DFT results

compound & symmetry & theory & result \\
\hline
Lu2IrIn & No. 123 & r2SCAN+rVV10 & enthalpy of formation -0.80 eV/atom \\
AgGe63 & P-43m & DFT (r2SCAN) & calculated density 5.30 g cm⁻³; formation energy ΔEcp relative to the most competing phases 31 meV/atom; atomisation energy per atom 3.83 eV/atom; electronic DOS g(EF) 0.16 per eV per atom \\